| compound | system | theory | shortest intracluster Zn–Zn distance [Å] | shortest bond length to surface S [Å] | net atomic charge summed over the cluster, Bader method [e] | cluster-projected net spin moment, Hirshfeld scheme [μB] | cluster–support adhesion energy, E_adh (gas-phase cluster fixed in the adsorbed geometry as reference, positive for binding) [eV] |
|---|---|---|---|---|---|---|---|
| Zn_6 cluster supported on a MoS2 monolayer | lowest heaped or upright form | r²SCAN+rVV10 | 2.54 | 2.82 | 0.56 | 0.0 | 1.33 |